According to r²SCAN, the Hf$_{2}$NiCu$_{3}$Al$_{2}$ (11$\bar{2}$0) surface [P3m1] (8.3-Å-thick slab) has a work function Φ of 4.57 eV. According to r²SCAN+D3(BJ)+SOC, a free-standing 2D crystal of TaWS$_{4}$ [Pmmn] (2 monolayers) has an electronic DOS in a window of about ±0.2 eV centered on the Fermi energy of 0.373 states/eV per atom. According to r²SCAN, a Ru-for-Zr substitution (Ru$_\text{Zr}$) in AlB2-type zirconium diboride [P6/mmm] (on 1 of 8 sublattice sites) has a cell length a of 3.147 Å, a lattice parameter c of 3.517 Å, a mean distance between the dopant and its 12 nearest neighbours of 2.514 Å and a relative change in volume per atom of -2.216 %. According to r²SCAN, the YAlSi$_{2}$ (10$\bar{1}$1) surface [P$\bar{3}$m1] (13.5-Å-thick slab) has a surface energy σ of 1.44 J/m^2. At the HSEsol level, the (010) surface of Au2Ag7Ga2 [C2/m] (12.0 Å film) shows a computed band-gap energy of 0.00 eV. According to PET-OMat-S (machine-learned potential), ScZrIn [P6$_{3}$/mmc] has a K$_{0}$ of 74 GPa. At the PBEsol level, a neutral As vacancy (site 1 of 4) in In5Al3As4Sb4 [R3m] (48-atom cell) shows a computed energy of the lowest unoccupied state relative to the highest occupied state of 0.000 eV. At the PBEsol level, an In-for-Ga substitution (In$_\text{Ga}$) (8-fold site) in MgNi$_{4}$Ga$_{3}$ [R$\bar{3}$m] (on 1 of 12 sublattice sites) shows an electronic DOS in a window of about ±0.4 eV centered on the Fermi energy of 0.487 states/eV per atom. According to HSE06, the MnAu$_{2}$Sn$_{6}$ (001) surface [Immm] (14.3-Å-thick slab) (remark: doubtful: it includes the strain energy of another functional's geometry) has a surface energy σ of 0.53 J/m^2. According to BEEF-vdW, Gd$_{3}$Pd$_{3}$CdSn$_{2}$ [Amm2] has a magnetization M of 2.38 Bohr magnetons per atom. According to PBEsol, the MnPdP (100) surface [P4/nmm] (7.3-Å-thick slab) has a surface energy σ of 1.74 J/m^2. At the r²SCAN level, the (010) surface of Ga2AlBAs4 [Cm] (3.8 Å film) shows an ionization potential of 5.62 eV. According to PET-OMat-S (machine-learned potential), Pt$_{3}$Ni$_{7}$ [C2/m] has a K$_{0}$ of 212 GPa. According to PBEsol, a P-for-Se substitution (P$_\text{Se}$) (next to 3 Sn) in a sheet of Sn$_{3}$TeSe$_{8}$ (on 1 of 24 sublattice sites) has a work function Φ of 5.68 eV. At the SevenNet-l3i5 (machine-learned potential) level, Ti$_{3}$W$_{3}$Al$_{2}$ [R32] shows a Voigt–Reuss–Hill shear modulus of 67.73 GPa, a modulus of elasticity (Hill average) of 179.3 GPa, an elastic stiffness constant C$_{11}$ of 262.8 GPa, an elastic stiffness constant C$_{12}$ of 127.7 GPa, an elastic stiffness constant C$_{13}$ of 123.9 GPa and an elastic stiffness constant C$_{33}$ of 247.6 GPa. At the SevenNet-l3i5 (machine-learned potential) level, NaInP [P-1] shows a K$_{0}$ of 27 GPa.